Computed values

r2SCAN+D3(BJ)-ATM run on Ba3Pd2Ag7 [R-3m] finished: calculated band gap Eg = 0.0 eV
MACE-MPA-0 (machine-learned potential) run on WMo [P4/nmm], (100) surface, 8.9 Å film finished: surface formation energy = 3.0 J/m^2
DFT (PBEsol) run on Cd4SnSe5 [I4/mmm], (110) surface plane, film 11.4 angstroms in thickness finished: surface formation energy = 0.3 J/m^2
DFT (r2SCAN) run on CaBiTe2Br [C2/m] finished: CBM effective mass = 0.27 m_e